According to GGA-PBEsol, a neutral Si-on-W antisite defect in tetragonal WSi2 (27-atom simulation cell) has a mean radial displacement of the defect's first coordination shell (positive outward) of 0.028 Å and a largest host-atom relaxation distance of 0.043 Å.
At the r²SCAN level, Heusler VMn2Al(110) (film thickness 8.1 Å) (remark: doubtful: it includes the strain energy of another functional's geometry) shows a surface energy γ of 2.07 J/m^2.